We ran r2SCAN on monoclinic IrSr<sub>2</sub>K<sub>3</sub>O<sub>6</sub> in C2/m and found that its formation energy is -1.88 eV per atom.
We ran r2SCAN on Ce₂CuSi₃ in P6/mmm, No. 191 (remark: the magnetic order is undecided) and found that its largest atomic moment is 0.95 μB, its magnetisation is 0.20 T, its size of the spin polarisation at Fermi level is 46 % and its lead of parallel spins over the best other order is 3 meV per magnetic atom.